Calculations on a (110) slab of Fr3Bi (slab thickness of about 10 Å) with HSE06 (remark: doubtful) yield a density of states within about 0.2 eV of the Fermi level of 0.492 states/eV per atom.
Calculations on BaPtZn3 [Cmc2_1] with N12 yield a density of states within about 0.2 eV of the Fermi level of 0.544 states/eV per atom.
Calculations on Y3PtPd2In3(10-10) [P-62m] (film 13.1 angstroms in thickness) with HSE06 (remark: doubtful) yield a density of states within about 0.2 eV of the Fermi level of 0.531 states/eV per atom.
Calculations on RhZn [Pm-3m] with r2SCAN+SOC yield a density of states within about 0.2 eV of the Fermi level of 0.605 states/eV per atom and a mean Fermi velocity of 5.829 10⁵ m/s.
With PBEsol, we obtain for Pt4Ni4Ga(110) [I4/mmm] (film 11.1 angstroms in thickness) a density of states within about 0.2 eV of the Fermi level of 1.280 states/eV per atom, a spin polarisation near the Fermi level of -37.98 % and a largest spin moment on one atom of 0.546 μB.
With r2SCAN, we obtain for a (101) slab of Mg5PdAg4 (roughly 13 Å in thickness, a {510} face of the cubic parent, outermost silver substituted with copper) a density of states within about 0.2 eV of the Fermi level of 0.308 states/eV per atom.
Calculations on the (010) surface of Zr3Co2Ga4 [C2/m] (8.1 Å film) with HSE06 yield a density of states within about 0.2 eV of the Fermi level of 0.388 states/eV per atom.
With PBEsol, we obtain for Mn2Ge [I4/mmm] a density of states within about 0.2 eV of the Fermi level of 1.133 states/eV per atom, a spin polarisation near the Fermi level of 30.38 % and a largest spin moment on one atom of 2.314 μB.